Computed values

Calculations on the reaction [C2H5O]* + Hf(MeCp)2Me(OMe) → Me* + [C2H5O]Hf(MeCp)2(OMe) (Hf(MeCp)2Me(OMe) = methoxo(methyl)bis(methylcyclopentadienyl)hafnium) at a full inhibitor layer of ethanol (bound by EtOH → C2H5O* + ½ H2; 5.7 per nm²), less one molecule per cell, on Ru (0001), bare (1.57 nm² cell) with r²SCAN+rVV10 (remark: an unconfirmed saddle) yield a Bader charge of the reacting Ru atom at the transition state of 0.22 e, a Bader charge of the reacting O atom at the transition state of -1.16 e, a Bader charge of the reacting Hf atom at the transition state of 2.31 e and a Bader charge of the reacting C atom at the transition state of -0.34 e.